[r²SCAN+D3(BJ)] Bi2SnSe5 in P1: G_VRH = 5.59 GPa, Hill-averaged Young's modulus = 14.82 GPa, Poisson's ratio (Voigt–Reuss–Hill average) = 0.325
[BEEF-vdW] hcp Au in P63/mmc: softest optical mode frequency at q = 0 (negative if unstable) = 39.54 1/cm
[MACE-MPA-0 (machine-learned potential)] Ba2SrCdS4 in P2/m: formation energy from the elements = -1.64 eV/atom
[r2SCAN] tetragonal Rb2TeO2F4 in #87, -2.4% uniaxial strain along [001], other dimensions held (remark: without LO-TO splitting): ω_max(Γ) = 837 1/cm
[HLE16] monoclinic Ca2LaTaO6 in #12: direction-averaged hole mass mh (harmonic mean) = 2.871 m_0
[PBEsol] orthorhombic Ta3Ti2W in #65 (remark: without LO-TO splitting): ω_max(Γ) = 229 1/cm
[PBEsol] trigonal Al6P5As in #156, at 1 GPa: softest optical mode frequency at q = 0 (negative if unstable) = 54.36 1/cm, orientation-averaged phonon thermal conductivity at room temperature = 43.98 W m⁻¹ K⁻¹, phonon thermal conductivity perpendicular to the c-axis at room temperature = 52.79 W m⁻¹ K⁻¹, mean phonon thermal conductivity κph at room temperature, excluding phonon-isotope scattering = 43.98 W m⁻¹ K⁻¹
[MACE-MPA-0 (machine-learned potential)] rhombohedral CdTlAs3O6 in #146: softest optical mode frequency at q = 0 (negative if unstable) = 42.06 1/cm
[MACE-MPA-0+D3(BJ) (machine-learned potential)] rhombohedral CsKH2 in #160: formation energy from the elements = -0.28 eV/atom
[r2SCAN] rhombohedral Al5P2AsSb2 in #160, -3% biaxial strain in the (0001) plane: out-of-plane strain ε⊥ for the (0001) orientation = 1.526 %
[PBEsol] hexagonal Sc3Ru3Ge2Si in #189: bulk resistivity at room temperature = 72.5 uOhm cm
[optB88-vdW] Ba3AsBr3 in Pm-3m: electron effective mass = 0.36 m_0
[PBEsol] monoclinic RbLiMg3O4 in #8, on the lattice of RbLiCd3O4: computed energy band gap = 2.57 eV
[HSE06] A15 Nb3In: density of electronic states g(E) within roughly 0.4 eV on either side of the Fermi level = 1.049 states/eV per atom
[HSE06] tetragonal Zn5Ag in #123 (remark: without LO-TO splitting): ω_max(Γ) = 168 1/cm
[r2SCAN] tetragonal SbSO in #139: unit-cell edge length a = 3.824 Å, c-axis length = 14.34 Å, calculated density = 5.380 g/cm^3, mean distance to the closest neighbouring atom = 2.201 Å, min. O–1NN distance = 2.275 Å, distance from O to its farthest first-shell neighbor = 2.275 Å